1. amorphous HfO₂ surface with an OH density of 6.7 nm⁻², Hf(NO3)4 adsorbed on a full inhibitor layer of butanethiol (bound by BuSH + OH* → C4H9S* + H2O; 3.3 per nm²), less one molecule per cell,, simulation cell cross-section 1.19 nm²: HSE06-D3(BJ)//r2SCAN+rVV10 (remark: not checked against measurements; one patch of a glass that a learned potential made) molecular ΔE_ads (negative for binding) -1.63 eV
2. clean tetragonal W₂N(001) with a β-Mo₂N-type structure, bis(ethylcyclopentadienyl)ruthenium adsorbed on a full inhibitor layer of (dimethylamino)trimethylsilane (bound by SiMe3(NMe2) → SiC5H14N* + ½ H2; 2.0 per nm²), simulation cell cross-section 1.46 nm²: optB88-vdW//r2SCAN+rVV10 (remark: not checked against measurements; its electronic state is in doubt; the slab has a lower form) molecular ΔE_ads (negative for binding) -1.25 eV
3. pristine W(110), MoOF4 adsorbed on a full inhibitor layer of butanethiol (bound by BuSH → C4H9S* + ½ H2; 6.1 per nm²), less one molecule per cell,, simulation cell cross-section 1.48 nm²: r2SCAN+rVV10 (remark: not checked against measurements; it binds more strongly between the inhibitors; the adsorbed precursor is ionized, so this holds only at about one per cell; the reference layer relaxed to a lower form) molecular ΔE_ads (negative for binding) -1.77 eV
4. bare Cu(111), Co(CO)3(NO) adsorbed on a full inhibitor layer of butanethiol (bound by BuSH → C4H9S* + ½ H2; 6.1 per nm²), less one molecule per cell,, 1.48 nm² cell: rev-vdW-DF2//r2SCAN+rVV10 (remark: not checked against measurements) molecular ΔE_ads (negative for binding) -0.41 eV
5. bare (100) face of TiN, H2 adsorbed on a full inhibitor layer of iodoethane (bound by EtI → C2H5* + I*; 1.7 per nm²), simulation cell cross-section 1.78 nm²: rev-vdW-DF2//r2SCAN+rVV10 (remark: r2SCAN+rVV10 missed its lab check on layers' densities and losses) molecular ΔE_ads (negative for binding) -0.23 eV
6. amorphous SiO₂ surface with an OH density of 4.1 nm⁻², MoO2Cl2 adsorbed on a full inhibitor layer of octylphosphonic acid (bound by OctPO3H2 + OH* → PC8H18O3* + H2O; 4.1 per nm²), simulation cell cross-section 1.45 nm²: r2SCAN+rVV10 (remark: not checked against measurements; one patch of a glass that a learned potential made; the slab has a lower form) molecular ΔE_ads (negative for binding) -0.52 eV
7. Cl/NH-terminated β-Si₃N₄(0001) (6.0 Cl nm⁻², 6.0 NH nm⁻²), HfCl4 adsorbed, simulation cell cross-section 1.50 nm²: ωB97M-V//r2SCAN+rVV10 (remark: not checked against measurements) molecular ΔE_ads (negative for binding) -0.38 eV
8. pristine cubic TaN(100), distorted, tetrakis(ethylmethylamido)hafnium adsorbed, simulation cell cross-section 1.54 nm²: rev-vdW-DF2//r2SCAN+rVV10 (remark: not checked against measurements; a structure isn't fully relaxed; its electronic state is in doubt; the ideal slab's distortion is peculiar to this cell) molecular ΔE_ads (negative for binding) -3.10 eV
9. pristine Ru(0001), bis(ethylcyclopentadienyl)ruthenium adsorbed on a full inhibitor layer of pinacolborane (bound by HBpin → BC6H12O2* + ½ H2; 2.5 per nm²), simulation cell cross-section 1.57 nm²: rev-vdW-DF2//r2SCAN+rVV10 (remark: not checked against measurements) molecular ΔE_ads (negative for binding) -0.55 eV
10. amorphous WO3 with 4.1 OH per nm² (a model of tungsten's native oxide), H2O adsorbed on a full inhibitor layer of 3-hexyne (bound by hexyne + H* → C6H11*; 2.7 per nm²), 1.46 nm² cell: optB88-vdW//r2SCAN+rVV10 (remark: r2SCAN+rVV10 missed its lab check on layers' densities and losses; one patch of a glass that a learned potential made) molecular ΔE_ads (negative for binding) -0.46 eV
11. wurtzite-type CoO(0001) surface with a bridging OH coverage of 5.7 nm⁻² (model of the native oxide of Co), MoO2Cl2 adsorbed on a full inhibitor layer of 3-hexyne (bound by hexyne + H* → C6H11*; 2.8 per nm²), simulation cell cross-section 1.40 nm²: HSE06-D3(BJ)//r2SCAN+rVV10 (remark: not checked against measurements) molecular ΔE_ads (negative for binding) -0.40 eV
12. bare (100) face of TiC, bis(ethylcyclopentadienyl)ruthenium adsorbed on a full inhibitor layer of butanethiol (bound by BuSH → C4H9S* + H*; 2.5 per nm²), less one molecule per cell,, simulation cell cross-section 1.21 nm²: rev-vdW-DF2//r2SCAN+rVV10 (remark: not checked against measurements) molecular ΔE_ads (negative for binding) -1.08 eV
13. pristine Mo(110), MoCl5 adsorbed on a full inhibitor layer of (dimethylamino)dimethyl(3,3,3-trifluoropropyl)silane (bound by SiMe2(C2H4CF3)(NMe2) → SiC7H15NF3* + ½ H2; 2.0 per nm²), less one molecule per cell,, simulation cell cross-section 1.54 nm²: rev-vdW-DF2//r2SCAN+rVV10 (remark: not checked against measurements; its electronic state is in doubt) molecular ΔE_ads (negative for binding) -6.33 eV